otherwise H-covered Si(001) with a (2×1) reconstruction, reaction GeH3* + H* → GeH2* + H2(g) (elimination from an adsorbed fragment; the group's H leaves with the other site's H) at neighbouring atoms of two dimers in one row (Si-GeH3 and Si-H), in-plane supercell area 2.36 nm² by r2SCAN+rVV10 => zero-point vibrational energy correction to the barrier height -0.11 eV, ΔZPE of reaction (to separated products) -0.15 eV